Simulation summary

Cl solute atom at the [001] symmetric tilt Σ5 (210) grain boundary in face-centred cubic Rh, most stable interstitial site, one solute atom per 0.81 nm² by r2SCAN (remark: this method missed its lab check) -> segregation energy relative to a substitutional site in bulk Rh (negative = favorable segregation) -0.99 eV